formula; space group; theory; remark; net magnetization [Bohr magnetons per atom]
tetragonal Au5WTa2Mg4; P4/mmm; DFT-PBEsol; -; 0.00
tetragonal TaErBa2O6; I4/m; r2SCAN+rVV10; 4f moments left out; 0.00
orthorhombic Zr3B3N; Cmcm; DFT-PBEsol; -; 0.00
cubic W2Si3O12; P213; DFT-r2SCAN; -; 0.00
rhombohedral Ga3In8AuCs8; R-3c; DFT-r2SCAN; -; 0.00
LiGaAlSiSb; R3m; DFT-r2SCAN; -; 0.00
hexagonal AuLaGe; P63mc; DFT-r2SCAN; -; 0.00
Sc5Si9; Amm2; DFT-PBEsol; -; 0.00
trigonal Ta3Hg2Se6; P3m1; DFT-PBEsol; -; 0.00
orthorhombic ordered AlAs0.25P0.75; Amm2; r2SCAN+rVV10; -; 0.00
scheelite-type YAsO4; -; DFT-r2SCAN; -; 0.00
monoclinic VNb3TiLa4O15; C2/m; DFT-r2SCAN; -; 0.00
delafossite CuScO2; R-3m; DFT-HSE06; -; 0.00
hexagonal Ni2AsS; P-6m2; DFT-PBEsol; -; 0.00
GeSiAs2; P3m1; r2SCAN+rVV10; -; 0.00
Li2Ta2TeO9; R3c; DFT-HSE06; -; 0.00
orthorhombic Sn2TiMg3N6; Pmc21; DFT-r2SCAN; -; 0.00
monoclinic SnAl2O5; Cm; HSEsol; -; 0.00
orthorhombic Al2Fe2As2O9; Pbam; r2SCAN+U; -; 0.00
orthorhombic NaC6; Pmmm; DFT-r2SCAN; -; 0.00
LaNiAl2; Cmmm; DFT-PBEsol; -; 0.00
ZrS2; P-3m1; HSE06+D3; -; 0.00